First-principles data

- CdS (space group P-6m2): PBE+D4 density of states within about 0.4 eV of the Fermi level 0.180 states/eV per atom, energy relative to the zinc blende structure 263.8 meV/atom
- HfW2N3 (space group P2/m), at 5 GPa: GGA-PBE density of states within about 0.4 eV of the Fermi level 0.525 states/eV per atom
- WCr3O8 (space group Pm): GGA-PBE density of states within about 0.4 eV of the Fermi level 0.326 states/eV per atom, spin polarisation near the Fermi level 76.69 %, largest spin moment on one atom 2.131 μB
- orthorhombic HfW2TiO8 (space group Cmmm), +1% uniaxial strain along [001]: r²SCAN density of states within about 0.4 eV of the Fermi level 0.379 states/eV per atom, energy relative to the unstrained cell 1.194 meV/atom, uniaxial stress, positive in tension 3.480 GPa
- tetragonal Be12Cr (space group I4/mmm): GGA-PBE density of states within about 0.4 eV of the Fermi level 0.198 states/eV per atom, spin polarisation near the Fermi level -7.41 %, largest spin moment on one atom 1.796 μB
- NbW3S8 (space group P-6m2), +2% uniaxial strain along [0001]: r²SCAN density of states within about 0.4 eV of the Fermi level 0.183 states/eV per atom
- orthorhombic Au4In7Bi (space group Amm2), +1.6% biaxial strain in the (100) plane: optB88-vdW density of states within about 0.4 eV of the Fermi level 0.368 states/eV per atom
- LiVF4 (space group I41md), +1.2% biaxial strain in the (100) plane: GGA-PBE (remark: doubtful) density of states within about 0.4 eV of the Fermi level 0.502 states/eV per atom, spin polarisation near the Fermi level 100 %
- Al4HfZrC5 (space group R3m), +1.5% uniaxial strain along [11-20], other dimensions held: GGA-PBE density of states within about 0.4 eV of the Fermi level 0.156 states/eV per atom, energy relative to the unstrained cell 3.028 meV/atom, uniaxial stress, positive in tension 5.436 GPa
- PtNi3Si4 (space group Cmc21), +1.6% uniaxial strain along [010]: GGA-PBE density of states within about 0.4 eV of the Fermi level 0.315 states/eV per atom, energy relative to the unstrained cell 1.769 meV/atom, uniaxial stress, positive in tension 2.749 GPa
- tetragonal Cu2SiO4 (space group I41/amd): LDA density of states within about 0.4 eV of the Fermi level 0.594 states/eV per atom, largest spin moment on one atom 0.000 μB
- AlB5P6 (space group Amm2), at 6 GPa: GFN1-xTB (tight binding) density of states within about 0.4 eV of the Fermi level 0.106 states/eV per atom
- tetragonal AlInB2Sb4 (space group P-4m2): r²SCAN density of states within about 0.4 eV of the Fermi level 0.095 states/eV per atom
- orthorhombic TaNb5P6 (space group Imm2), +2.4% biaxial strain in the (010) plane, other dimensions held: r²SCAN density of states within about 0.4 eV of the Fermi level 0.238 states/eV per atom
- NaEuZn2 (space group P4/mmm), at 1.5 GPa: WC density of states within about 0.4 eV of the Fermi level 1.042 states/eV per atom, largest spin moment on one atom 6.740 μB
- rhombohedral Cu3Al2S6 (space group R3): LAK density of states within about 0.4 eV of the Fermi level 0.538 states/eV per atom